Computed values

(10-1)-oriented Hf6C5 surface [C2/m] by DFT-r2SCAN => work function Φ 3.48 eV
(101)-oriented La4Al3O10 surface [I4/mmm] by DFT-PBEsol => work function Φ 2.53 eV
(001)-oriented Sc2MgZn3 surface [P4/mmm] by DFT-r2SCAN => work function Φ 3.43 eV
(100)-oriented GdFeO3-type lanthanum titanium trioxide surface by r2SCAN+rVV10 => work function Φ 2.89 eV
(201)-oriented ZrMo7 surface [P4/mmm] by DFT-PBEsol => work function Φ 4.00 eV
(100)-oriented CoPd3Bi8 surface [P2/m], NM calculation by r2SCAN+rVV10 => work function Φ 4.03 eV
(010)-oriented SrMg4Ga2 surface [Cmmm] by DFT-r2SCAN => work function Φ 3.54 eV
(201)-oriented Y3Te2Se2 surface [C2/m] by r2SCAN+rVV10 => work function Φ 3.81 eV
Zr2Ga [I4/mcm], (001) surface by DFT-r2SCAN => work function Φ 4.46 eV
(0001)-oriented NiNb3Se6 surface [P6322] by DFT-r2SCAN => work function Φ 4.80 eV
Y3U2Ru4 [C2/m], (310) surface by DFT-r2SCAN => work function Φ 3.34 eV
(105)-oriented Ti5InAl4 surface [P4/mmm] by DFT-r2SCAN => work function Φ 4.33 eV
NaIn2Ga [Pnma], (100) surface by r2SCAN+rVV10 => work function Φ 3.16 eV
(211)-oriented CsCl-type MgPd surface by DFT-r2SCAN => work function Φ 3.90 eV
(10-13)-oriented DyAl2Ge2 surface [P-3m1] by DFT-r2SCAN => work function Φ 4.13 eV
(111)-oriented Zr2NiCu surface [P21/m], NM calculation by DFT-r2SCAN => work function Φ 3.84 eV
(31-1)-oriented Hf2Zr2N3 surface [C2/m] by DFT-r2SCAN => work function Φ 2.85 eV
(71-1)-oriented Zr5N2 surface [C2/c] by DFT-r2SCAN => work function Φ 3.18 eV
Tl2Mn3Te6 [C2/m], (130) surface by DFT-r2SCAN => work function Φ 4.82 eV
Ta2NbB2 [P4/mbm], (210) surface by DFT-r2SCAN => work function Φ 4.41 eV
(20-21)-oriented SmAg2Zn3 surface [P6/mmm] by DFT-r2SCAN => work function Φ 3.77 eV
Zr2CuGe4 [Cmcm], (111) surface by DFT-r2SCAN => work function Φ 4.23 eV
(013)-oriented Pd2Ga surface [Pnma] by DFT-r2SCAN => work function Φ 4.73 eV
(110)-oriented LaGa2Al2 surface [I4/mmm] by DFT-r2SCAN => work function Φ 3.80 eV